First-principles data

| Formula | System | Method | Remark | C_Q(¹⁷O) [MHz] | Quadrupolar asymmetry parameter ηQ |
|---|---|---|---|---|---|
| amorphous InGaZnO4 | O atom (bonded to 1 In and 2 Zn; 3.81 Å from the defect) at interstitial H (charge +1; as a hydroxyl; nearest metals Ga at 2.3 Å, In at 2.7 Å, In at 2.8 Å, Ga at 2.8 Å and In at 3.0 Å) | r2SCAN | such values missed their lab check; a learned potential made the glass | 4.98 | 0.77 |